First-principles data

Compound, Symmetry, Case, Method, Remark, Result, measured
Ta₃NbRu₂, "Amm2, #38", -, r2SCAN meta-GGA, -, ΔE_f -0.31 eV per atom, -
LaPd₅Al₂, "I4/mmm, #139", "(100) slab, 4.2 Å thin film", DFT (PBEsol), -, calculated electronic band gap 0.00 eV, -
La₄In₃GaO₁₂, "P-1, #2", -, DFT (PBEsol), -, cell volume per atom 13.4 A^3/atom, -
Ag₂ZnF₅, "Cmcm, #63", -, DFT (PBEsol), without LO-TO splitting, maximum zone-center phonon frequency (no LO-TO splitting) 449 cm^-1, -
Mg₂Pb₃Se₃Te₂, "Imm2, #44", -, DFT-LDA, doubtful: it includes the strain energy of another functional's geometry, ΔE_f -0.64 eV per atom, -
Y7Pt3, P63mc, "neutral Y vacancy (site 3 of 3), 40-atom cell", r2SCAN meta-GGA, -, electronic density of states near the Fermi level (within about 0.4 eV) 1.181 states/eV per atom, -
HfNb₂V₃N₆, "P3m1, #156", "neutral Hf-on-Nb antisite defect (Hf_Nb) (site 2 of 2), 48-atom cell, chemical potentials of the pure elements", SevenNet-l3i5 (machine-learned potential), -, formation energy E_f -0.99 eV, -
Au₂SnBi, "P-6m2, #187", "Pb-on-Bi substitution (PbBi), 1 of 8 replaced", r2SCAN meta-GGA, -, electronic density of states near the Fermi level (within about 0.4 eV) 0.399 states/eV per atom, -
EuZnCuGa₂, "I2₁2₁2₁, #24", -, HSE06 hybrid DFT, -, electronic density of states near the Fermi level (within about 0.4 eV) 0.391 states/eV per atom; spin polarization around the Fermi energy 4.81 %; largest local magnetic moment (spin contribution) 6.931 Bohr magnetons, -
MgSc₂B₆, "P6/mmm, #191", "(10-10) slab, 9.3 Å thin film", DFT (PBEsol), -, electronic density of states near the Fermi level (within about 0.2 eV) 0.243 states/eV per atom, -
Mg₁₄CuAl, "P-6m2, #187", "neutral Al self-interstitial (Alᵢ), supercell size: 48 atoms", r2SCAN meta-GGA, doubtful: a reported test of magnetic order or of stability may not show what is said of it, largest atomic shift in the host crystal 2.824 Å, -
Cs2AuSb, Cmcm, -, r2SCAN meta-GGA, -, calculated widest gap in the density of states around E_F 1.317 eV; calculated energy of the lowest unoccupied state relative to the highest occupied state 1.317 eV, -
W₄Ir₅Zn, "P4/mmm, #123", "neutral Ir vacancy (VIr) (site 2 of 3), supercell size: 40 atoms", r2SCAN meta-GGA, -, mean radial displacement of the defect's first coordination shell (positive outward) -0.017 Å; largest atomic shift in the host crystal 0.093 Å, -
FeCoNi₂, "P-3m1, #164", -, SevenNet-0 (machine-learned potential), -, ΔE_f 0.00 eV per atom, -
MgCdZnSe₃, "Cm, #8", "neutral Se vacancy (VSe) (next to 1 Cd, 1 Mg and 2 Zn), supercell size: 36 atoms", r2SCAN+D4, -, calculated widest gap in the density of states around E_F 2.060 eV; calculated energy of the lowest unoccupied state relative to the highest occupied state 2.060 eV, -
SrMg2Zn2In2, R-3m, "(11-20) surface, 11.5 Å film", r2SCAN+D3(BJ)+SOC, -, workfunction 3.75 eV, -
Rb₂NiBi₂, "Cmcm, #63", -, PET-OMat-S+D3(BJ) (machine-learned potential), -, polycrystalline shear modulus in the Voigt-Reuss-Hill approximation 9.74 GPa; VRH-averaged elastic modulus E 23.97 GPa; maximum zone-centre phonon frequency ω_max of the modelled cell 238.0 cm^-1; Poisson's ratio (Voigt–Reuss–Hill average) 0.231; polycrystalline longitudinal sound velocity 2.087 km s⁻¹; transverse elastic wave velocity in the polycrystal 1.235 km s⁻¹, -
Cu3Au-type MnNi₃, -, -, PBEsol+DMFT, -, largest long-lived d-shell local moment in the paramagnetic state 3.447 Bohr magnetons; maximum equal-time d-shell moment 3.624 Bohr magnetons, -
CuVO3, Cm, -, vdW-DF2, doubtful: it includes the strain energy of another functional's geometry, ΔE_f -2.01 eV per atom, -
Pd₂AuIn₂, -, "slab cut parallel to the (100) plane, approximately 11 Å thick, indexed in the unit cell of the ordered structure", TM, -, calculated electronic band gap 0.00 eV, -
Pt₅PdCu₆, "P2/m, #10", "(001) slab, 19.5 Å thin film", DFT (PBEsol), -, surface formation energy 1.72 J m⁻², -
TiTaAl₂, "P4/mmm, #123", "neutral Al vacancy (VAl), 32-atom cell, chemical potentials of the pure elements", HSE06 hybrid DFT, doubtful: it includes the strain energy of another functional's geometry, formation energy E_f 3.28 eV, -
Ni₄Al, "I4/m, #87", -, DFT (PBEsol), -, ΔE_f -0.33 eV per atom, -
Si₃C₂Ge, "P-4m2, #115", "neutral Ge vacancy (VGe), supercell size: 48 atoms", DFT (PBEsol), doubtful, electronic density of states near the Fermi level (within about 0.4 eV) 0.188 states/eV per atom, -
SrAl4O7, C2/c, "Mn substituting for Al (site 1 of 2), 1 in 8", HSE06 hybrid DFT, -, calculated widest gap in the density of states around E_F 3.378 eV; calculated energy of the lowest unoccupied state relative to the highest occupied state 3.378 eV; net μ_spin per cell 4 Bohr magnetons; largest local magnetic moment (spin contribution) 3.383 Bohr magnetons, "SrAl4O7 (C2/c): optical gap 5.11 eV (powder, doped with 15% Dy3+, combustion synthesis, UV absorption)"
SbAsTe₃, "C2/m, #12", "nanosheet, 1L", HSE06+D3, -, cleaving energy 0.30 J m⁻², -
BaMgAg, "I4/mmm, #139", "neutral Mg vacancy (VMg), supercell size: 30 atoms", r2SCAN meta-GGA, -, mean radial displacement of the defect's first coordination shell (positive outward) 0.067 Å; largest atomic shift in the host crystal 0.190 Å, -
1T-platinum disulphide, -, "Ta-on-Pt substitution (TaPt), 1 of 9 replaced", HSE06 hybrid DFT, doubtful: it includes the strain energy of another functional's geometry, substitution energy E_sub -1.10 eV, -
Ti₂Mo₃Si₄, "P2₁/c, #14", -, PET-OMAD-S (machine-learned potential), -, lowest zone-center optical phonon frequency (negative if imaginary) 109.4 cm^-1, -
Mg₂HfZn₃, -, "slab cut parallel to the (101) plane, around 12 Å thick, {310} surface in the parent cubic setting, substitutional Li on the outermost Mg sites", HSE12+SOC, -, calculated electronic band gap 0.00 eV, -
Ir6NiGa5, Immm, "(001) surface, 19.1 Å film", HSE06 hybrid DFT, doubtful: it includes the strain energy of another functional's geometry, surface formation energy 1.68 J m⁻², -
Sc₄AsSbBi₂, "P2/m, #10", -, BEEF-vdW, -, electronic density of states near the Fermi level (within about 0.4 eV) 0.250 states/eV per atom, -